With the study of adsorption in HSE06 (starting from r2SCAN's structures), we obtain for the (101) facet of tetragonal AgCu2TaSe4 (space group P-42m, tetragonal) an adsorption energy of CO by HSE06 of -1.30 eV.

With r2SCAN, we obtain for monoclinic Sr15Ag4O24 (space group P2, monoclinic) an energy of formation of -2.1 eV/atom.

Calculations on tetragonal Be4Sb2Te3 (space group P-4m2, tetragonal) with r2SCAN yield a shear modulus of 35 GPa and a Young's modulus of 86 GPa.

With HSE06, we obtain for ZnSnP2 (space group P31m) a theoretical least direct gap of 1.34 eV and a theoretical band gap with spin-orbit coupling of 1.32 eV. Measurements on ZnSnP2 (I-42d) find a band gap of 1.45 eV (298 K).

With r2SCAN, we obtain for CaAlO(BO3) (space group Ccc2) a net moment of 0.0 μB/atom.

Calculations on Ag in an interstitial position (Ag_i) in orthorhombic Mg10Cd4SnTe16 (space group Imm2, orthorhombic) with r2SCAN+rVV10 (remark: may include the filling of a band) yield a binding energy of one added Ag atom of -0.02 eV.

Calculations on Zn2BeS3 (space group Cc) with r2SCAN+rVV10 yield a bulk modulus of 86 GPa.

With r2SCAN, we obtain for triclinic Na15CuSi16O16N16 (space group P1, triclinic) a shear modulus of 69 GPa and a Young's modulus of 172 GPa.

Calculations on C14 ZrAl2 (space group P63/mmc) with OFR2 yield a net moment of 0.0 μB/atom.

With r2SCAN, we obtain for trigonal Sr5LaAlHf3Ge2O18 (space group P3, trigonal) an energy of formation of -3.3 eV/atom.

Calculations on tetragonal AgAuIn2Te4 (space group I-42m, tetragonal) with r2SCAN+rVV10 yield a volume of 33 Å³/atom.

Calculations on tetragonal CsCu6O8 (space group P4/m, tetragonal) with r2SCAN (remark: the magnetic order is undecided) yield a largest atomic moment of 0.38 μB, a magnetisation of 0.00 T and a size of the spin polarisation at Fermi level of 0.00 %.